Calculated properties

## amorphous HfO2 with 6.7 OH per nm², reaction O-[C5H13O2Si]* + MoO2Cl2 → O-MoO2Cl* + [C5H13O2Si]Cl* at a full inhibitor layer of trimethoxy(propyl)silane (bound by Si(nPr)(OMe)3 + H* → SiC5H13O2* + CH4O; 2.5 per nm²), less one molecule per cell,, 1.19 nm² cell
r2SCAN+rVV10 results
remark: one patch of a glass that a learned potential made
interatomic distance between the reacting silicon and chlorine atoms at the transition state: 4.29 Å
interatomic distance between the reacting molybdenum and oxygen atoms at the transition state: 3.04 Å
interatomic distance between the reacting silicon and oxygen atoms at the transition state: 1.61 Å
interatomic distance between the reacting molybdenum and chlorine atoms at the transition state: 2.35 Å

## hydroxylated m-ZrO2(-111), bridging OH coverage 4.5 nm⁻², reaction O-[C5H13O2Si]* + MoO2Cl2 → O-MoO2Cl* + [C5H13O2Si]Cl* at a full inhibitor layer of trimethoxy(propyl)silane (bound by Si(nPr)(OMe)3 + H* → SiC5H13O2* + CH4O; 2.3 per nm²), less one molecule per cell,, simulation cell cross-section 1.33 nm²
r2SCAN+rVV10 results
interatomic distance between the reacting silicon and chlorine atoms at the transition state: 2.64 Å
interatomic distance between the reacting molybdenum and oxygen atoms at the transition state: 1.82 Å
interatomic distance between the reacting silicon and oxygen atoms at the transition state: 2.31 Å
interatomic distance between the reacting molybdenum and chlorine atoms at the transition state: 2.82 Å

## a-TiO2 with a surface OH coverage of 4.1 per nm², reaction O-[C3H9Si]* + HfCl4 → O-HfCl3* + [C3H9Si]Cl at a full inhibitor layer of (dimethylamino)trimethylsilane (bound by SiMe3(NMe2) + H* → SiC3H9* + C2H7N; 3.4 per nm²), less one molecule per cell,, simulation cell cross-section 1.46 nm²
r2SCAN+rVV10 results
remark: one patch of a glass that a learned potential made
interatomic distance between the reacting silicon and chlorine atoms at the transition state: 2.41 Å
interatomic distance between the reacting hafnium and oxygen atoms at the transition state: 2.06 Å
interatomic distance between the reacting silicon and oxygen atoms at the transition state: 2.11 Å
interatomic distance between the reacting hafnium and chlorine atoms at the transition state: 2.48 Å

## Si(100)-(2×1):H with one H per dimer atom, reaction Si-H* + HfCl4 → Si-Cl* + HfHCl3 at a full inhibitor layer of butylphosphonic acid (bound by BuPO3H2 + H* → PC4H10O3* + H2; 5.1 per nm²), less one molecule per cell,, simulation cell cross-section 1.18 nm²
r2SCAN+rVV10 results
interatomic distance between the reacting silicon and chlorine atoms at the transition state: 2.19 Å
interatomic distance between the reacting hafnium and hydrogen atoms at the transition state: 2.02 Å
interatomic distance between the reacting silicon and hydrogen atoms at the transition state: 1.97 Å
interatomic distance between the reacting hafnium and chlorine atoms at the transition state: 2.73 Å

## amorphous SiO2 with 4.1 OH per nm², reaction O-[C6H15Si]* + MoCl5 → O-MoCl4* + [C6H15Si]Cl at a full inhibitor layer of butyl(dimethylamino)dimethylsilane (bound by SiMe2(nBu)(NMe2) + H* → SiC6H15* + C2H7N; 2.1 per nm²), 1.45 nm² cell
r2SCAN+rVV10 results
remark: an unconfirmed saddle; one patch of a glass that a learned potential made; the slab has a lower form
interatomic distance between the reacting silicon and chlorine atoms at the transition state: 2.57 Å
interatomic distance between the reacting molybdenum and oxygen atoms at the transition state: 2.22 Å
interatomic distance between the reacting silicon and oxygen atoms at the transition state: 2.11 Å
interatomic distance between the reacting molybdenum and chlorine atoms at the transition state: 2.37 Å